First-principles data

Formula, Case, Theory, Remark, Electric quadrupole coupling constant C_Q of the O-17 nucleus [MHz], Asymmetry parameter η of the electric field gradient tensor
a-Ga2O3, "O atom (bonded to 3 Ga at 1.82 to 2.00 Å), defect-free, quenched sample 2", r²SCAN, such values missed their lab check; a learned potential made the glass, 5.92, 0.21